Calculated properties

1. FePS [P21/c]: DFT (r2SCAN) ΔEf -0.50 eV/atom
2. ordered CuAlSe₀.₅S₁.₅ [Pm]: HSE06+D3 calculated VBM–CBM gap 2.51 eV
3. wurtzite beryllium telluride: r²SCAN+rVV10 volume 22.4 Å³ per atom
4. KTeO₂F [P1]: DFT (r2SCAN) crystallographic density Dx 3.86 g/cm³, decomposition energy (negative if stable) 113 meV/atom, E_coh per atom 3.65 eV/atom
5. BeRh2O4 [Fd-3m]: DFT (r2SCAN) bulk modulus K 220 GPa
6. CaAl₄ [I4/mmm]: DFT (r2SCAN) net magnetic moment μ 0.00 μ_B/atom
7. Yb3SiO [Pnma], (121) surface: r²SCAN+rVV10 surface formation energy 1.26 J m⁻²
8. ZrAu2 [I4/mmm], (110) surface: DFT (r2SCAN) surface formation energy 1.18 J m⁻²
9. BOF [Iba2], (010) surface: r²SCAN+D4 surface formation energy 0.08 J m⁻²
10. 15% WS₂-alloyed MoS₂:P (N_P = 10^17.85 cm⁻³, T_growth = 650 °C, anion share = 0.62): r²SCAN log10 of the p-type carrier density in 1/cm³ 17.44, log10 of the solubility limit in cm⁻³ 17.88, supersaturation (μ − μ_sat) -0.00809 eV
11. KCu₃S₂ [P3̄m1]: DFT (r2SCAN) net magnetic moment μ 0.00 μ_B/atom
12. NiV₂S₄ (112̄) surface [C2/m]: learned potential, on a structure that it relaxed and DFT didn't E_ads(H) (MLIP relaxation and energy) -0.08 eV, MLIP adsorption energy of OH (MLIP-relaxed structure) -0.08 eV, ΔE_H* − ΔE_OH* (ML potential, structure optimized with the same potential) 0.00 eV
13. KNi₁₂B₆ [R3̄m]: DFT (r2SCAN) calculated VBM–CBM gap 0.00 eV
14. TiCoGa₄Al [P4/mmm]: BEEF-vdW crystallographic density Dx 6.28 g/cm³, electronic density of states at the Fermi level N(EF) 0.45 per eV per atom
15. NaInI₂ [R3̄m]: DFT (r2SCAN) crystallographic density Dx 4.24 g/cm³, decomposition energy (negative if stable) 31 meV/atom, E_coh per atom 2.48 eV/atom
16. Hf2Pb [I4/mmm], (103) surface: r²SCAN+rVV10 vacuum work function 4.23 eV